At the DFT-LDA level, cubic Ca4Cl5F3 (P-43m) shows a mean electron effective mass of 1.12 electron masses. At the GGA-PBEsol level, Na2AgAuTeSe (Pmm2) shows an energy of mixing from Na2Ag2TeSe and Na2Au2TeSe in the P4mm structure of -7.409 meV/atom. At the HSE06 hybrid DFT level, the Ga_In defect in tetragonal InY3N4 (I4/mmm) (1 in every 4 substituted) shows a computed widest gap near the Fermi level of 1.782 eV and a computed gap between filled and empty levels of 1.782 eV. At the r2SCAN+rVV10 level, an isolated sheet of monoclinic SnTiS4 (Cm) (1 layer thick) (remark: doubtful: it includes the strain energy of another functional's geometry) shows a formation energy of -0.9 eV per atom. According to HSE06@PBE, the (010) surface plane of monoclinic Al2Ga3P4As (Cm) (t_film = 3.9 Å) has an electron affinity of 3.4 eV. At the GGA-PBEsol level, the neutral V_Te defect in a sheet of hafnium ditelluride (HfTe2) (36-atom simulation cell) shows a work function of 4.6 eV. At the r2SCAN meta-GGA level, the (100) surface plane of tetragonal Si5C (I-4m2) (slab thickness 5.3 Å, H-passivated) shows an ionization potential of 4.2 eV. At the r2SCAN meta-GGA level, cubic lanthanum trihydride shows a formation energy of -0.7 eV per atom. According to PET-OMat-S (machine-learned potential), HfTiAg (I4mm) has a formation energy of -0.1 eV per atom. According to GGA-PBEsol, the (110) surface plane of tetragonal niobium phosphide (NbP) (I4_1md) (t_film = 8.2 Å) has a surface energy of 2.5 J/m². According to r2SCAN+D3(BJ), the (11-20) surface of MgSnN2 (R3m) (5.1 Å film) has an ionization potential of 5.1 eV. According to HSE06@PBE, the (001) surface plane of monoclinic ordered Ge0.5Si0.5O2 (P2_1/c) (t_film = 4.7 Å) has a computed smallest direct gap of 6.265 eV. At the PET-OMAD-S (machine-learned potential) level, rhombohedral Zr5C2N3 (R-3m) shows an elastic constant C44 of 172.1 GPa. According to GGA-PBEsol, C substituting for P (site 1 of 2) in Pb2Ti2P3F3 (P2/m) (1 in 9) has a density of states within about 0.4 eV of the Fermi level of 0.405 states/eV per atom. According to PBEsol+D3, a sheet of BiSbS3 (C2/m) (2 layers) has a mean electron effective mass of 0.14 electron masses. According to GGA-PBEsol, the La_Hf defect in rhombohedral HfSiC2 (R3m) (1 in every 7 substituted) has a net spin moment of the cell of 1 μB and a largest spin moment on one atom of 0.304 μB.